Calculations on C$_{2}$N$_{2}$Ti$_{3}$V (Cmmm, No. 65) with r2SCAN-L yield a volume of 10 Å³/atom.

Calculations on Ti2HfIn (Cmmm) with r²SCAN yield a volume of 19 Å³/atom.

With PET-OMat-S (machine-learned potential), we obtain for CaAuNiGe2 (I-4m2) a volume of 19 Å³/atom.

Calculations on YAu3Ge (P4mm) with r²SCAN yield a volume of 20 Å³/atom.